Task: estimate the HSE06 result for the Se_N substitutional at a three-Ga-backed N dangling-bond site near a SiO₂/polar-face Al₀.₂₅Ga₀.₇₅N interface (distance from interface 2 1.1 Å, within Al₀.₂₅Ga₀.₇₅N, (0001̄) N-face in contact with SiO₂) (remark: one site in one model; the defect moves or rebonds away from this site; this method missed its lab check).
Answer: transition level above valence band of Al0.25Ga0.75N (+2/0) 1.32 eV

Q: What does HISS give for an N dangling bond back-bonded to two Si with F added, near the interface of Si₃N₄ with the polar faces of Al₀.₂₅Ga₀.₇₅N (3.3 Å into amorphous Si₃N₄ from interface 1 (metal-polar Al₀.₂₅Ga₀.₇₅N(0001)/Si₃N₄)) (remark: one site in one model; a lower structure may be missing; the passivant doesn't stay bonded at the defect; the defect moves or rebonds away from this site; a nearby site is lower; a lower state of another sort isn't counted; the same calculation in HSE06 missed its lab check)?
A: The transition level above valence band of Al0.25Ga0.75N (0/-1) is 1.72 eV.